First-principles data

[r²SCAN+rVV10] Pa2BrCl8 (No. 12): Pa–Cl nearest-neighbor distance = 2.49 Å, Pa–Br nearest-neighbor distance = 2.88 Å
[r²SCAN+rVV10] C14H14BrF3O2 (P-1): H–O nearest-neighbor distance = 0.98 Å, C–H nearest-neighbor distance = 1.08 Å, d_NN(C–C) = 1.34 Å, C–F nearest-neighbor distance = 1.34 Å, C–O nearest-neighbor distance = 1.36 Å, C–Br nearest-neighbor distance = 1.90 Å
[DFT-r2SCAN] Cu4SnSb (No. 216): d_NN(Cu–Cu) = 2.55 Å, Cu–Sb nearest-neighbor distance = 2.99 Å, Cu–Sn nearest-neighbor distance = 2.99 Å
[DFT-r2SCAN] La5Pt4Au (Immm): La–Pt nearest-neighbor distance = 2.95 Å, La–Au nearest-neighbor distance = 3.03 Å
[DFT-r2SCAN] YMnGa2 (No. 63): d_NN(Ga–Ga) = 2.51 Å, Mn–Ga nearest-neighbor distance = 2.66 Å, Y–Ga nearest-neighbor distance = 2.99 Å
[DFT-r2SCAN] AgZnF6 (R-3): Zn–F nearest-neighbor distance = 1.98 Å, Ag–F nearest-neighbor distance = 1.99 Å
[DFT-r2SCAN] SrRh2GeP (No. 107): Rh–P nearest-neighbor distance = 2.32 Å, Rh–Ge nearest-neighbor distance = 2.46 Å, Sr–P nearest-neighbor distance = 3.28 Å
[DFT-r2SCAN] Pr3Cu3Sb4 (No. 220): Cu–Sb nearest-neighbor distance = 2.72 Å, Pr–Cu nearest-neighbor distance = 3.00 Å
[r²SCAN+U] CsBa2CoO4 (Cmcm): Co–O nearest-neighbor distance = 1.80 Å, Ba–O nearest-neighbor distance = 2.62 Å, Cs–O nearest-neighbor distance = 3.35 Å
[r²SCAN+U] FrVOF3 (No. 55): V–O nearest-neighbor distance = 1.60 Å, V–F nearest-neighbor distance = 1.88 Å, Fr–F nearest-neighbor distance = 3.14 Å
[DFT-r2SCAN] Hf3ZrSi4 (Pm): d_NN(Si–Si) = 2.46 Å, Hf–Si nearest-neighbor distance = 2.70 Å, Zr–Si nearest-neighbor distance = 2.72 Å
[r²SCAN+U] LiBaPuO5 (No. 15): Pu–O nearest-neighbor distance = 1.92 Å, Li–O nearest-neighbor distance = 2.00 Å, Ba–O nearest-neighbor distance = 2.58 Å